compound & case & method & remark & result \\
\hline
β-Ga2O3 & Ca-Be pair (Ca_Ga–Be_Ga), charge state 0, at two Ga sites coordinated by 4 O at 1.84–1.87 Å and 6 O at 1.94–2.08 Å, respectively & DFT (r2SCAN) & such values missed their lab check & O 1s BE shift vs. defect-free bulk in the initial-state approximation (single atom 3.3 Å from the defect centre, higher-valued of 2 environments at this distance) -0.29 eV; initial-state O 1s BE shift vs. pristine bulk (one atom, 4.0 Å from defect center) -0.53 eV; initial-state O 1s BE shift vs. pristine bulk (one atom, 4.3 Å from defect center) -0.01 eV; initial-state O 1s BE shift vs. pristine bulk (one atom, 4.7 Å from defect center) 0.23 eV \\
the gas-phase dissociation SbMe2(OSiMe3)⁻ → SbMe(OSiMe3)⁻ + CH3 & - & ωB97M-V//ωB97X-D3(BJ) & not checked against measurements; the ion is at best metastable & D(0 K) 1.37 eV \\